Computed values

At the DFT (PBEsol) level, the band of the antisymmetric Si-Cl stretch of Cl bonded to Si (one mode per cell) at the reacting site after the step SiH2Cl2(g) → SiHCl2* + H* (at two bonded surface atoms (bare Ge and bare Ge)) on Si(110) covered with hydrogen except at the reacting site (lateral cell size 1.3 nm²) (remark: the product may have lower forms) shows a mean internuclear distance r of the bonds taking part in the stretch of 2.062 Å.
At the rev-vdW-DF2 level, the band of the O-H stretch of OH bonded to Si (4 modes per cell) on hydroxylated (101) face of α-cristobalite SiO2 with 4.9 OH nm⁻² present as single silanols (lateral cell size 1.6 nm²) shows a mean internuclear distance r of the bonds taking part in the stretch of 0.976 Å.